{"compound": "In2PAs", "space_group": "R3m", "system": "(11-20) surface, 4.2 Å film", "method": "r2SCAN meta-GGA", "calculated energy band gap [eV]": 1.92}
{"compound": "Nb1 Se8 Ta1 W2", "space_group": "Pmm2, no. 25", "method": "GFN1-xTB (tight binding)", "V/N [Å³/atom]": 18.5}
{"compound": "In2Ga3Sb5", "space_group": "C2", "experimental value": "Ga0.6In0.4Sb (alloy, F-43m): band gap 0.4 eV (polycrystal, 300 K, electrical and optical)", "method": "r2SCANh", "calculated max. energy gap near E_F [eV]": 0.761, "calculated highest occupied to lowest unoccupied eigenvalue gap [eV]": 0.761}
{"compound": "C1 N1 Ta1 Ti1", "space_group": "R3m, no. 160", "method": "optB86b-vdW", "calculated energy band gap [eV]": 0.00}